## CsRbPdSe2 (No. 12)
r2SCAN+SOC results
energy of mixing ΔE_mix (reference states: Rb2PdSe2 and Cs2PdSe2, both in space group Immm): 6.716 meV atom⁻¹